DFT results

SiO2 on Si(001) (model 4), Si dangling bond (backed by three Si, a centre of the Pb family) near the interface, 1.3 Å into the Si from interface 1, total charge 0, reaction: Si• + H2 → Si-H + H / r2SCAN+rVV10 (remark: one path at one site in one model; the same calculation in HSE06 missed its lab check) / asymptotic reaction energy (separated reactants to separated products) 1.20 eV